Simulation summary

compound; space group; case; functional; computed band gap [eV]
TaFeGe; P6₃mc; (112̄0)-oriented surface, thickness t = 4.1 Å; HSE06; 0.0
Ca₂IrPtSn₄; Amm2; -; HSE06; 0.0
Ti₆C₃O₂; C2/m; -; HSE06; 0.0
MgAg₂TeSe₄; Imma; -; v2-sregTM; 0.0